* Cl at the bcc W Σ17 (530)[001] symmetric tilt grain boundary, area per solute atom of 0.88 nm²: r2SCAN (remark: not checked against measurements) free-surface segregation energy, ΔE_seg^FS, relative to substitutional solute in bulk W, with the solute where cleavage leaves it (negative = segregation favored) -7.24 eV